Computed values

Q: What does ωB97M-V/C-PCM//B3LYP-D4 give for the aqueous cleavage of the Si-Ge bond of Si(OH)F2-GeH3 (a cluster model of SiGe) by F⁻ (3 further explicit waters, etchant at 1 mol/L, associative path) (remark: this method missed its lab check; ωB97M-V's barriers for Ge and SiGe are far above those from measured etch rates)?
A: The Gibbs energy barrier at 25 °C (largest rise from the reactants or any minimum reached first) is 45.8 kJ/mol and the log10 of the Eyring rate per bond in s⁻¹ (25 °C, 1 mol/L of etchant) is 4.8.

Q: What does PBE0-D3(BJ)/SMD//B3LYP-D4 give for the breaking of the Si–N bond by an aqueous H2F3⁻ ion in a Si(OSiH3)2(NH2)-NHSiH3 cluster representing silicon oxynitride (3 extra explicit H2O, [etchant] = 1 M, associative alternative to the lowest pathway found) (remark: this method missed its lab check; ωB97M-V's Si-N barriers are far below those from measured etch rates)?
A: The Gibbs energy barrier at 25 °C (largest rise from the reactants or any minimum reached first) is 50.7 kJ/mol.

Q: What does r2SCAN-D4/SMD//B3LYP-D4 give for cleavage of the B–N bond between B(NH2)(OH) and NHB(NH2)2 by H3PO4 (aq), cluster model of BN (3 extra explicit H2O, [etchant] = 1 M, associative pathway) (remark: this method missed its lab check; probably overstates the barrier, as another protonated group would leave first)?
A: The Gibbs energy barrier at 25 °C (largest rise from the reactants or any minimum reached first) is 41.8 kJ/mol and the log10 of the Eyring rate per bond in s⁻¹ (25 °C, 1 mol/L of etchant) is 5.5.

Task: estimate the ωB97M-V/C-PCM//B3LYP-D4 result for the ZrF3-NHZr(OH)3 + H2O reaction (aq, Zr–N cleavage, cluster model of oxidized Zr nitride surface) (microsolvated by 3 additional waters, hydrolysis in pure water) (remark: this method missed its lab check; the metal has fewer neighbors than in many solids, so may react far more easily than its film; the metal may hold too few waters; ωB97M-V's barriers on metals are below measured ones; forms with a further bridge, which can be much lower, were left out).
Answer: Gibbs energy barrier at 25 °C (largest rise from the reactants or any minimum reached first) 66.1 kJ/mol and log10 of the Eyring rate per bond in s⁻¹ (25 °C, in pure water) 1.2

Q: What does ωB97M-V/C-PCM//B3LYP-D4 give for Si–Si bond rupture on H₂O attack in aqueous medium (silicon represented by the cluster Si(SiH3)F2–SiH3) (associative reaction in pure water with 6 more waters included explicitly) (remark: this method missed its lab check)?
A: The Gibbs energy barrier at 25 °C (largest rise from the reactants or any minimum reached first) is 78.9 kJ/mol and the log10 of the Eyring rate per bond in s⁻¹ (25 °C, in pure water) is -1.0.

Q: What does PBE0-D3(BJ)/SMD//B3LYP-D4 give for Al-O bond scission in Al(OH)2(H2O)-OSi(OH)3 (Al silicate cluster model) by H2O2 in water without O-O bond cleavage (3 additional explicit waters, etchant concentration 1 mol/L, via initial coordination of the entering group to the metal) (remark: this method missed its lab check; the metal has fewer neighbors than in many solids, so may react far more easily than its film; the metal may hold too few waters; ωB97M-V's barriers on metals are below measured ones; forms with a further bridge, which can be much lower, were left out)?
A: The Gibbs energy barrier at 25 °C (largest rise from the reactants or any minimum reached first) is 56.8 kJ/mol and the log10 of the Eyring rate per bond in s⁻¹ (25 °C, 1 mol/L of etchant) is 2.8.

Task: estimate the PBE0-D3(BJ)/SMD//B3LYP-D4 result for the Si–N scission reaction between F⁻ and a water-solvated silicon nitride cluster (Si(NH2)3-NH2) (4 extra explicit H2O, [etchant] = 1 M, associative pathway) (remark: this method missed its lab check; ωB97M-V's Si-N barriers are far below those from measured etch rates).
Answer: Gibbs energy barrier at 25 °C (largest rise from the reactants or any minimum reached first) 55.2 kJ/mol and log10 of the Eyring rate per bond in s⁻¹ (25 °C, 1 mol/L of etchant) 3.1

Task: estimate the LC-ωPBE-D3(BJ)/SMD//B3LYP-D4 result for the attack of F⁻(aq) that cleaves the Ti–O linkage in TiF3–OSi(OH)3 (a molecular model of titanium silicate) (3 additional explicit waters, etchant concentration 1 mol/L, via initial coordination of the entering group to the metal) (remark: this method missed its lab check; the metal has fewer neighbors than in many solids, so may react far more easily than its film; the metal may hold too few waters; ωB97M-V's barriers on metals are below measured ones; forms with a further bridge, which can be much lower, were left out).
Answer: Gibbs energy barrier at 25 °C (largest rise from the reactants or any minimum reached first) 39.6 kJ/mol and log10 of the Eyring rate per bond in s⁻¹ (25 °C, 1 mol/L of etchant) 5.9

Q: What does PBE0-D3(BJ)/SMD//B3LYP-D4 give for Si-N bond breaking in silicon nitride (modeled by the cluster Si(OH)F2-NHSiH3) by an aqueous etchant of HF plus HCl (microsolvated by 3 additional H2O, c(preassociated etchant) = 1 mol/L, associative path) (remark: this method missed its lab check; ωB97M-V's Si-N barriers are far below those from measured etch rates)?
A: The Gibbs energy barrier at 25 °C (largest rise from the reactants or any minimum reached first) is 47.5 kJ/mol and the log10 of the Eyring rate per bond in s⁻¹ (25 °C, 1 mol/L of preassociated etchant) is 4.5.

Q: What does PBE0-D3(BJ)/SMD//B3LYP-D4 give for the aqueous cleavage of the Si-N bond of SiCl(OH)2-NHSiH3 (a cluster model of nitride with leftover Cl) by HF with HCl (microsolvated by 3 additional H2O, c(preassociated etchant) = 1 mol/L, associative path) (remark: this method missed its lab check; ωB97M-V's Si-N barriers are far below those from measured etch rates)?
A: The Gibbs energy barrier at 25 °C (largest rise from the reactants or any minimum reached first) is 43.8 kJ/mol and the log10 of the Eyring rate per bond in s⁻¹ (25 °C, 1 mol/L of preassociated etchant) is 5.1.

Q: What does DLPNO-CCSD(T)/CBS//B3LYP-D4 plus ωB97M-V/SMD solvation give for the hydrolysis of the Si–F bond of Si(OH)3-F in water (1 further explicit water, in pure water, associative path) (remark: this method missed its lab check)?
A: The Gibbs energy barrier at 25 °C (largest rise from the reactants or any minimum reached first) is 106.9 kJ/mol and the log10 of the Eyring rate per bond in s⁻¹ (25 °C, in pure water) is -5.9.

Q: What does r2SCAN-D4/SMD//B3LYP-D4 give for H2O-mediated scission of the Si-N bond in SiF2-NH of the SiF2NH(SiH2NH) ring (Si3N4 cluster model) in aqueous solution (associative reaction in pure water with 3 more waters included explicitly) (remark: this method missed its lab check; ωB97M-V's Si-N barriers are far below those from measured etch rates)?
A: The Gibbs energy barrier at 25 °C (largest rise from the reactants or any minimum reached first) is 23.7 kJ/mol and the log10 of the Eyring rate per bond in s⁻¹ (25 °C, in pure water) is 8.6.